Computed values

| formula | symmetry | theory | theoretical band gap [eV] |
|---|---|---|---|
| Tl2Pb3Se4 | P-3m1 | HSE06 hybrid DFT | 0.55 |